{"compound": "bare Mo(110)", "system": "reaction Si(OH)(OtBu)3 → Si(OH)(OtBu)2* + OtBu* (Si(OH)(OtBu)3 = tris(tert-butoxy)(hydroxy)silane), 1.12 nm² cell", "method": "RPBE//r2SCAN+rVV10", "remark": "not checked against measurements", "reaction energy with the products still adsorbed and the surface annealed, referenced to the separated reactants [eV]": 0.16}
{"compound": "clean Ru(0001)", "system": "reaction Hf(NMe2)4 → C8H23HfN4* + H* (by C-H scission; Hf(NMe2)4 = tetrakis(dimethylamido)hafnium) at a full inhibitor layer of ethanethiol (bound by EtSH → C2H5S* + ½ H2; 6.3 per nm²), less one molecule per cell,, A = 1.57 nm² per cell", "method": "rev-vdW-DF2//r2SCAN+rVV10", "remark": "not checked against measurements; a product has no bond to the surface, and might desorb", "reaction energy from the separated reactants to the adsorbed products [eV]": 0.68}